DFT results

When La on Ca's site in Ca6GaN5 (space group P63/mcm) (in the growth that favours it most) is calculated with r2SCAN with HSE06 band edges, the formation energy with Fermi level in mid gap is -0.55 eV.